DFT results

PET-OMAD-S (machine-learned potential) predicts that a Hf-on-Y substitution in YSc2N3 (No. 164) (1 of 6 replaced) has a substitutional energy of -1.17 eV.
r²SCAN+rVV10 predicts that an In-on-Cd substitution in ordered Mg0.25Cd0.25Zn0.5O (No. 25) (-3% biaxial strain in the (100) plane ({100} in the parent tetragonal cell), 1/4 doping) (remark: doubtful: it includes the strain energy of another functional's geometry) has a substitutional energy of -0.48 eV.
DFT-PBEsol gives Sb substituting for Zn in defect chalcopyrite ZnGa2S4 (I-4) (1 in 5) a substitutional energy of 3.50 eV.
DFT-r2SCAN gives a Se-on-F substitution (next to 2 Cs and 4 Rb) in Cs2RbF3 (No. 69) (-1.2% (110) biaxial strain ({100} of the parent cubic lattice), 1 out of 15 replaced) a substitutional energy of 4.98 eV.
DFT-r2SCAN predicts that Cu substituting for Ni (16-fold site) in ZrNi5 (F-43m) (1 in 20) (remark: doubtful: it includes the strain energy of another functional's geometry) has a substitutional energy of -0.34 eV.
DFT-PBEsol predicts that an Ag-on-Cu substitution in Au3CuNi2Sn2 (No. 38) (1 of 4 replaced) (remark: doubtful) has a substitutional energy of 0.26 eV.
LAK predicts that a Sc-on-Y substitution in YB2C2 (No. 127) (1 of 8 replaced) (remark: doubtful: it includes the strain energy of another functional's geometry) has a substitutional energy of 0.57 eV.
DFT-PBE gives a C-on-N substitution (site 1 of 6) in In5AlN6 (No. 156) (1 of 18 replaced) a substitutional energy of 2.89 eV.